paracostibite CoSbS, Mössbauer signal from 121Sb nuclei; DFT (r2SCAN); δIS (Sb, rel. to InSb): -0.56 mm/s; e²qQ for Sb: -15.79 mm/s; Vzz(Sb): 36.0 ×10²¹ V/m²; Sb-site field-gradient asymmetry parameter: 0.13
LaNiRhSnSb in P4/nmm, Mössbauer signal from 121Sb nuclei; DFT (r2SCAN); δIS (Sb, rel. to InSb): 0.59 mm/s; e²qQ for Sb: 7.84 mm/s; Vzz(Sb): -17.9 ×10²¹ V/m²; Sb-site field-gradient asymmetry parameter: 0.00
EuNi₂Sb₂ in I4/mmm, Mössbauer signal from 121Sb nuclei; DFT (r2SCAN); δIS (Sb, rel. to InSb): 1.46 mm/s; e²qQ for Sb: -9.45 mm/s; Vzz(Sb): 21.6 ×10²¹ V/m²; Sb-site field-gradient asymmetry parameter: 0.00
Li₃DySb₂ in P-3m1, Mössbauer signal from 121Sb nuclei; DFT (r2SCAN); δIS (Sb, rel. to InSb): 1.75 mm/s; e²qQ for Sb: -0.28 mm/s; Vzz(Sb): 0.63 ×10²¹ V/m²; Sb-site field-gradient asymmetry parameter: 0.00